Computed values

## reaction CH4* → CH3* + H* on Si-terminated PtSi(011) (axes b < a < c) precovered with 3.8 CH3 per nm², slab cell with a surface area of 1.58 nm²
harmonic transition-state theory on optB88-vdW//rev-vdW-DF2 results
remark: the same calculation in rev-vdW-DF2 missed its lab check on clean surfaces' barriers
decadic logarithm of the forward rate coefficient in s⁻¹ at 200 °C: -4.8
decadic logarithm of the forward rate coefficient in s⁻¹ at 300 °C: -2.2
decadic logarithm of the forward rate coefficient in s⁻¹ at 400 °C: -0.4
log10 of the backward rate constant in site⁻¹ s⁻¹ at 300 °C and unit coverages: -7.8
log10 of the probability of reaction per impinging gas molecule at 300 °C, provided the layer does not block it: -12.9

## H interstitial at SiO<sub>2</sub>/polar Al<sub>0.25</sub>Ga<sub>0.75</sub>N interfaces, 0.0 Å into the amorphous SiO2 from interface 2, the N face, (000-1), of Al0.25Ga0.75N against SiO2, bonded to 1 O at charge +1, bonded to 1 N at charge -1
r²SCAN results
remark: one site in one model; shallow levels aren't counted; the H stays a proton, with its electrons on the stack's own atoms; its depth differs with its charge
preferred charge state in the p-type limit (Fermi level at the Al<sub>0.25</sub>Ga<sub>0.75</sub>N VBM): 1 e
thermodynamically stable charge state at E<sub>F</sub> = E<sub>CBM</sub> in Al<sub>0.25</sub>Ga<sub>0.75</sub>N: -1 e